Computed values

SiH2(NHtBu)2 adsorbed on hydroxylated bixbyite In2O3(111), with 3.4 bridging OH per nm², coverage 0.56 per nm², reacted: split into SiC8H21N2 (on O) and H (on O), 1 Si-H bond opened by RPBE-D3//r2SCAN+rVV10 (remark: not checked against measurements; electrons probably enter the slab's conduction band, so it's sensitive to the cell and method; other products may be lower) -> reactive adsorption energy relative to the gas-phase molecule (negative = exothermic) -2.26 eV
a-InGaZnO4 obtained at a quenching rate of 3 K ps⁻¹, O atom (bonded to 1 In, 2 Ga and 1 Zn; to 1 In, 1 Ga and 2 Zn without the defect; 3.15 Å from the defect) at an O vacancy (charge +2; the missing O was bonded to 2 In and 1 Ga; nearest metals Ga at 2.3 Å, In at 2.5 Å, Zn at 2.6 Å, In at 2.9 Å and Zn at 3.2 Å) by r2SCAN (remark: such values missed their lab check; a learned potential made the glass; includes a lasting rearrangement of the glass) -> ¹⁷O quadrupole coupling constant (C_Q) 2.76 MHz, electric-field-gradient (EFG) asymmetry η 0.37
In interstitial in a-Ta39Al14N47, relaxed from the largest voids, site-averaged by PBEsol on r2SCAN geometries (remark: the same calculation in r2SCAN missed its lab check; a learned potential made the glass; other atoms move most in some hops; single hops understate the barrier to diffusion) -> min Em (single hop) 1.90 eV, transition-state solution energy for the easiest hop, relative to bulk indium 4.33 eV
aluminum nitride (AlN), carbon–zinc complex (C_N–Zn_Al), charge -1, spin 1/2, about C3v symmetry, nucleus: Zn with 3 N at 2.00 Å and 1 C at 2.12 Å, part of the defect, 2.12 Å from the atom with the most spin by DD-PBE0 on HSE06 geometries (remark: the isotropic part lacks core polarization) -> ⁶⁷Zn isotropic hyperfine interaction A_iso 9.46 MHz, axial hyperfine parameter b(⁶⁷Zn) (where A∥ = a + 2b) 14.3 MHz
alpha-alumina in R-3c, gallium–vacancy complex (Ga_Al–V_O), energetically preferred configuration in each charge state by DD-r2SCAN (remark: the supercell may bias an open shell's anisotropy; not checked against measurements) -> lowest eigenvalue of the elastic dipole tensor in charge state -1, with the Fermi level at the VBM (positive for lattice expansion) 4.0 eV, intermediate principal double-force moment of the defect (elastic dipole, positive = expansive), charge -1, Fermi level at the top of the valence band 7.1 eV, maximum principal elastic dipole, charge -1, EF − E_VBM = 0 (positive for expansion) 19.2 eV
O vacancy with added H and F near the interface of orthorhombic Hf0.5Zr0.5O2(100) on amorphous SiO2, orthorhombic Hf0.5Zr0.5O2 side, distance to interface 1 = 0.3 Å by r2SCAN (remark: one site in one model; this method missed its lab check) -> d(O-H), q = +2 0.976 Å, harmonic ν(O-H) at charge state +2 3517 cm⁻¹, anharmonic O–H stretching frequency, charge state +2 3305 cm⁻¹, harmonic O–²H stretching frequency, charge state +2 2561 cm⁻¹, O-D stretch frequency including anharmonicity, defect charge +2 2448 cm⁻¹
cubic aluminum (Al) in Fm-3m, magnesium atoms randomly occupying aluminum lattice sites, 5.8 defects per 100 lattice sites by r2SCAN on PBEsol geometries -> approximate Al share of the projected DOS at the Fermi level 96 %, approximate Mg share of the projected DOS at the Fermi level 4 %
rhombohedral AuNi2Sn4 in R-3m by r2SCAN+SOC + Boltzmann transport (remark: the same calculation in r2SCAN missed its lab check) -> ρph along the a axis at 673 K 19.3 μΩ cm, ρph along the c axis at 673 K 47.6 μΩ cm, direction-averaged phonon-limited resistivity at 673 K 24.1 μΩ cm
F diffusion into the Si/Ti-terminated TiSi(210) surface, axes b < c < a, the most weakly bound atom of an adsorbed layer of 5.1 F atoms/nm² (5 per cell), with the others left on the surface, from its most stable site on the surface to that up to 2.15 Å deep by RPBE on rescaled rev-vdW-DF2 geometries (remark: not checked against measurements) -> overall classical barrier height (ZPE excluded) 2.32 eV
gas-phase oxidative-addition pathway from Ru(CO)3 + CH3CH2I to Ru(C2H5)I(CO)3 by ωB97X-D3(BJ) -> C–I distance in the product (broken bond) 3.35 Å, Mayer's bond order for the ruptured carbon-iodine bond in the reaction product 0.00, Ru–C Mayer bond order in the product (new bond) 0.81
monoclinic hafnium oxide in P21/c, barium–tantalum complex (Ba_Hf–Ta_Hf), charge 0, spin 1/2, about C1 symmetry, nucleus: Hf with 7 O at 2.03 to 2.23 Å, 2.16 Å from the atom with the most spin by PBEsol on HSE06 geometries (remark: this charge is never the stable one) -> net spin within the atom's Voronoi cell -0.005 electrons
gas-phase dissociation ZrH(iPr)3 → ZrH(iPr)2 + iPr by ωB97M-V//ωB97X-D3(BJ) (remark: not checked against measurements) -> bond dissociation energy D_0 2.75 eV
c-boron nitride, palladium substitutional on boron (Pd_B) by HSE06 (remark: less sure for a partly filled d or f shell; a charge may not be stable; the host's gap may be too narrow) -> (-2/-3) CTL above the VBM 5.56 eV, (-2/-3) CTL below the CBM 0.23 eV
gaseous Ga2(C6H12NO)2(Me)4 in the saturated vapor over solid Ga2(C6H12NO)2(Me)4 (C6H12NO has SMILES CC([O-])=NC(C)(C)C), molecular crystal, space group P-1, hypothetical packing copied from the Al analogue by rev-vdW-DF2 (remark: this method missed its lab check on differences between like compounds; melting and decomposition are ignored; this method overstates metal-organics' vapor pressures, on average over tenfold; a free molecule has an imaginary mode; this functional's sublimation energies depend on the pseudopotentials) -> mole fraction x at the 1 Torr vapor-pressure temperature 2.7e-05
wurtzite GaN in P63mc, As on N's site next to Be on Ga's site, charge 0, spin 1/2, about Cs symmetry, nucleus: N with 1 Be at 1.73 Å and 3 Ga at 1.95 to 1.97 Å, 2.99 Å from the atom with the most spin, mean of 2 alike by r2SCAN on HSE06 geometries (remark: in a test radical the isotropic part was over 25% off the all-electron value) -> isotropic hyperfine parameter A_iso of ¹⁴N 13.9 MHz, nitrogen-14 anisotropic hyperfine parameter (A∥ − a)/2 3.91 MHz
amorphous 1:1:4 indium-gallium-zinc oxide, Zn atom (bonded to 5 O; 2.65 Å from the defect) at interstitial H (charge +1; as a hydroxyl; nearest metals Zn at 2.4 Å, Zn at 2.4 Å, Zn at 2.5 Å, Zn at 2.7 Å and In at 2.7 Å) by HSE06 on r2SCAN geometries (remark: such values missed their lab check; a learned potential made the glass; the sign means little, as η is near 1) -> ⁶⁷Zn quadrupolar coupling constant C_Q -9.0 MHz